beryllium interstitial in amorphous Si$_{3}$N$_{4}$, charge state +2, averaged over the lowest-energy site in each cell by r²SCAN (remark: a learned potential made the glass; the guest binds to a flaw of the glass in some cells) => Bader charge of Be 1.73 e, net spin moment 0 μB